Calculated properties

When a Ga dopant on a Zr site next to a Nb dopant on a Zr site in m-zirconium oxide (charge -1, spin 1/2, about C1 symmetry, nucleus: Zr with 7 O at 2.06 to 2.27 Å, 3.43 Å from the atom with the most spin) is calculated with DD-PBE0 on HSE06 geometries (remark: hardly checked against measurements for such a metal; the isotropic part lacks core polarization), the anisotropic component (A∥ − A_iso)/2 of the ⁹¹Zr hyperfine tensor is 0.60 MHz.